First-principles data

hydroxylated (-111)-oriented monoclinic HfO2 surface with 2.3 × 10¹⁴ terminal and 2.3 × 10¹⁴ bridging OH per cm², band of the antisymmetric Si-Cl stretch of Cl bonded to Hf and Si (mixed with the antisymmetric Hf-O stretch of O bonded to three Hf and Si; antisymmetric Hf-O stretch of OH bonded to two Hf; one mode per cell) at the reacting site after the step O-H* + SiCl4 → O-SiCl3* + HCl, 1.3 nm² supercell
functional: rev-vdW-DF2
remark: the product may have lower forms
average length of the bonds undergoing the stretching vibration: 2.187 Å

regular Si-Si bond with added H and Cl near the interface of Si4O5N2 on Si(001), in the silicon, 1.0 Å away from interface 1
functional: hybrid DFT (HSE06)
remark: one site in one model; the defect moves or rebonds away from this site; not checked against measurements
energy of the passivation reaction with H2 and Cl2 molecules as atom reservoirs, Fermi level at the mid-gap of Si, exothermic < 0: -1.07 eV
passivation reaction energy (negative if exothermic) from HCl (Fermi level at mid-gap of Si): -0.09 eV

monoclinic ZrO2 (P21/c), F on O's site next to Ti on Zr's site, charge 0, spin 1/2, on the O site with 3 Zr at a mean 2.09 Å, about C1 symmetry, nucleus: O with 2 Zr at 2.05 to 2.06 Å and 1 Ti at 2.08 Å, 2.08 Å from the atom with the most spin
functional: DD-PBE0 on HSE06 geometries
¹⁷O Fermi contact term: 2.10 MHz
uniaxial hyperfine constant b of the oxygen-17 nucleus (A∥ = a + 2b): -0.81 MHz
¹⁷O NQCC: 0.85 MHz
atomic spin population (Voronoi partitioning): -0.001 electrons

HCO* → CO* + H* step on the (101) face of Al/Cu-terminated θ-CuAl2
functional: rev-vdW-DF2
remark: not checked against measurements; the surface itself rearranges
reaction energy at infinite separation of the adsorbed species: 0.29 eV